Crystal	Space group	Theory	Direction-averaged hole mass m$_h$ (harmonic mean) [m₀]
LiNbRhIn	F-43m	rSCAN	0.309